DFT results

At the DFT-PBEsol level, Ta3HfMn2Sb2 [Pm] shows a density of states within about 0.4 eV of the Fermi level of 0.705 states/eV per atom, a spin polarisation near the Fermi level of 3.58 % and a largest spin moment on one atom of 1.920 μB. According to DFT (LDA), a neutral Ga interstitial in ordered Ga0.75Al0.25As [Amm2] (vs. pure elements, 32 atoms/cell) (remark: doubtful: it includes the strain energy of another functional's geometry) has a formation energy of 2.8 eV. According to DFT-PBE, Li2Na5AgO4 [C2/m] has an elastic Debye temperature of 303.9 K. At the DFT-PBEsol level, Ru2Co5Ge2Si2 [P3m1] shows a density of states within about 0.4 eV of the Fermi level of 1.032 states/eV per atom, a spin polarisation near the Fermi level of -18.46 % and a largest spin moment on one atom of 1.295 μB. At the TPSS level, Sn substituting for In (site 6 of 6) in In6N5P [P3m1] (5.56% Sn) shows a density of states within about 0.4 eV of the Fermi level of 0.086 states/eV per atom. According to DFT-PBEsol, the (10-10) surface plane of TiC [P63/mmc] (t_film = 6.2 Å) has a density of states within about 0.2 eV of the Fermi level of 0.162 states/eV per atom. According to DFT (LDA), a slab model of the (100) surface of AlCu (t ≈ 11 Å, outermost Al atoms replaced with In) has a work function of 4.4 eV. At the EAM (force field) level, the (111) surface plane of Au (t_film = 16.5 Å) shows a surface energy of 1.2 J/m². As measured, Au (Fm-3m) has a mean surface energy of 1.35 J/m². At the DFT (LDA) level, a two-dimensional crystal of 2H-TaS2 [P63/mmc] (2-layer slab) shows a cleavage energy of 0.3 J/m². At the DFT-PBE level, As incorporated on the P sublattice in Nb3CP2 [R32] (1 of 8 replaced) (remark: doubtful) shows a density of states within about 0.4 eV of the Fermi level of 0.604 states/eV per atom. At the DFT-PBE level, Mn2CoGaN [P4/mmm] shows a lattice constant a of 3.752 Å, a lattice constant c of 3.824 Å, a density of 7.790 g/cm³, a mean distance to the nearest neighbour of 2.039 Å and a mean distance from Mn to its 2 nearest neighbours of 1.876 Å. At the DFT-PBE level, the (100) surface plane of MnP-type IrSi (t_film = 8.4 Å) shows a density of states within about 0.2 eV of the Fermi level of 0.645 states/eV per atom. According to SevenNet-0 (machine-learned potential), the (110) surface plane of YHg [Pm-3m] (t_film = 13.0 Å) has a surface energy of 0.6 J/m². At the MACE-MPA-0 (machine-learned potential) level, the (100) surface plane of antiferrodistortive SrTiO3 (t_film = 5.5 Å) shows a surface energy of 0.8 J/m². At the SevenNet-l3i5 (machine-learned potential) level, NbMoCo2Si2 [Pmn21] shows a formation energy of -0.7 eV per atom. According to DFT-r2SCAN, C incorporated on the B sublattice in Nb3B2 [P4/mbm] (1 of 12 replaced) has a substitution energy of 0.9 eV. According to PET-MAD-S 1.6+D3(BJ) (machine-learned potential), BaSrBi [Imm2] has a volume of 41 Å³ per atom. At the DFT-PBE level, a neutral Cd-on-Sn antisite (site 2 of 2) in Cd2Sn3O8 [C2/m] (26-atom cell) shows a mean outward shift of the defect site's first shell of neighbours of 0.111 Å and a largest shift of a host atom of 0.132 Å. At the LAK level, a two-dimensional crystal of HfZrSn4S12 shows an ionization energy of 7.1 eV. According to DFT-PBEsol, the (100) surface plane of CdO [P42/mnm] (t_film = 9.2 Å) has an electron affinity of 5.3 eV. At the DFT-PBEsol level, C3Si5 [Amm2] shows a density of states within about 0.4 eV of the Fermi level of 0.103 states/eV per atom. According to PET-OMat-S (machine-learned potential), BiSbSe3 [Pnma] has a volume of 30 Å³ per atom. According to DFT-r2SCAN, TiBr4 [C2/c] has a hole mass (harmonic mean over directions) of 0.988 m_e. According to DFT-PBEsol, the (010) surface plane of ordered Zr0.5Ti0.5S2 [P21/m] (t_film = 7.3 Å) has an ionization energy of 6.0 eV. According to DFT-PBEsol, the (110) surface plane of cubic Na3Bi (t_film = 8.1 Å) has a surface energy of 0.4 J/m². At the r²SCAN+rVV10 level, Cd4P6ICl [C2] shows a computed band gap of 1.4 eV. At the DFT-PBEsol level, a neutral missing Se atom (site 1 of 4) in Hg2Al3InSe8 [C2] (vs. pure elements, 28 atoms/cell) shows a formation energy of 2.2 eV. According to DFT (LDA), the (010) surface plane of ordered TaAs0.5P0.5 [Imm2] (t_film = 10.1 Å) has a surface energy of 3.0 J/m². According to vdW-DF-C09, the (10-10) surface plane of Ga5AlN6 [P31m] (t_film = 9.5 Å) has an ionization energy of 6.0 eV. At the DFT-PBEsol level, the (010) surface plane of RuCuBC [Amm2] (t_film = 7.0 Å) shows a density of states within about 0.2 eV of the Fermi level of 0.728 states/eV per atom. According to DFT (LDA), the (001) surface plane of Hf2Au [I4/mmm] (t_film = 11.5 Å) has a density of states within about 0.2 eV of the Fermi level of 1.380 states/eV per atom. At the DFT-PBEsol level, the (100) surface plane of TaAs2 [C2/m] (t_film = 12.2 Å) shows a work function of 4.8 eV.